VNbNa₂S₄ (P6̄m2) | DFT-PBEsol (remark: doubtful: the result may have an error that comes from the set-up or the analysis) | CBM effective mass 0.85 m₀
TiNi2Pd (P4/mmm) | DFT-r2SCAN | bulk modulus B0 206 GPa